Computed values

crystal; system; method; remark; log10(r_net / s⁻¹) per site at 150 °C, competing reactions neglected; log10(r_net / s⁻¹) per site at 250 °C, competing reactions neglected; log10(r_net / s⁻¹) per site at 350 °C, competing reactions neglected
methylated amorphous SiO2 (a model of SiOCH), with 2.8 Si-CH3 and 1.4 OH per nm²; "reaction Ru(tmm)(CO)3 → Ru(tmm)(CO)2* + CO (Ru(tmm)(CO)3 = tricarbonyl(trimethylenemethane)ruthenium) at a full inhibitor layer of HCOOH (bound by HCOOH + OH* → CHO2* + H2O; 1.4 per nm²), 1.45 nm² cell, gas at 10 Pa"; transition-state theory on optB88-vdW//r2SCAN+rVV10; "not checked against measurements; an unconfirmed saddle; one patch of a glass that a learned potential made; the slab may have a lower form; with estimated vibrations"; -13.4; -11.0; -9.3